Computed values

Within HSE06//r2SCAN+rVV10, β-Si3N4(0001) with 6.0 NH2 and 6.0 NH per nm², after replacing 2.0 NH2 per nm² by F (1.50 nm² cell) is found to have an E_v of the slab's upper half relative to E_vac of -5.51 eV and a LUMO level of the upper half of the slab relative to vacuum of -0.64 eV. Within r2SCAN+rVV10, the originally bare (0001) face of alpha-Al2O3 after uptake of 5.1 HCl molecules per square nanometer (1.37 nm² cell) is found to have an E_v of the slab's upper half relative to E_vac of -8.72 eV and a LUMO level of the upper half of the slab relative to vacuum of -2.62 eV. a rearranged form of bare monoclinic HfO2(001), after adsorbing 11.4 HCl per nm² (1.05 nm² cell) was studied in HSE06//r2SCAN+rVV10 (remark: a rebuilt layer, which a real surface needn't reach), where its E_v of the slab's upper half relative to E_vac equals -8.86 eV and its LUMO level of the upper half of the slab relative to vacuum equals -3.25 eV. Cl-substituted rutile TiO2(110) (initially bare, 3.5 O/nm² replaced, 2 Cl per O) (1.15 nm² cell) was studied in r2SCAN+rVV10 (remark: sensitive to the slab's thickness), where its E_v of the slab's upper half relative to E_vac equals -8.12 eV and its LUMO level of the upper half of the slab relative to vacuum equals -6.11 eV. GaN (10-10) surface, bare before adsorption, with 18.3 × 10¹⁴ F atoms/cm² adsorbed (0.99 nm² cell) was studied in HSE06//r2SCAN+rVV10 (remark: a rebuilt layer, which a real surface needn't reach), where its E_v of the slab's upper half relative to E_vac equals -8.59 eV and its LUMO level of the upper half of the slab relative to vacuum equals -4.98 eV. Within r2SCAN+rVV10, AlN(10-10), with one NH2 on each top Al and one H on each top N, after adsorbing 2.2 HCl per nm² (0.93 nm² cell) is found to have an E_v of the slab's upper half relative to E_vac of -6.53 eV and a LUMO level of the upper half of the slab relative to vacuum of -2.01 eV. Within r2SCAN+rVV10, (111)-oriented bixbyite In2O3 with 5.1 oxygen atoms per nm² of its clean surface exchanged for chlorine at 2 Cl per O (1.78 nm² cell) (remark: a rebuilt layer, which a real surface needn't reach) is found to have an E_v of the slab's upper half relative to E_vac of -7.93 eV and a LUMO level of the upper half of the slab relative to vacuum of -5.40 eV. an InP(110) slab with 0.7 HCl per nm² adsorbed on its originally bare surface (1.47 nm² cell) was studied in HSE06//r2SCAN+rVV10 (remark: r2SCAN+rVV10 missed its lab check on level shifts), where its E_v of the slab's upper half relative to E_vac equals -5.92 eV and its LUMO level of the upper half of the slab relative to vacuum equals -4.08 eV.